DFT results

- monoclinic ordered In0.5Ga0.5P0.5Sb0.25As0.25 (Pm), Pm ordering, 46% unlike pairs: rev-vdW-DF2 (remark: doubtful: it includes the strain energy of another functional's geometry) energy measured from that of the Pm ordering with an unlike-pair fraction of 62% 22.26 meV per atom
- InGaAl2P4 (Pm), Pm order with 46% unlike pairs: PBEsol energy measured from that of the Pm ordering with an unlike-pair fraction of 62% -0.628 meV per atom
- triclinic In4NPAs2 (P1): WC (remark: doubtful: it includes the strain energy of another functional's geometry) energy measured from that of the Pm ordering with an unlike-pair fraction of 62% 4.767 meV per atom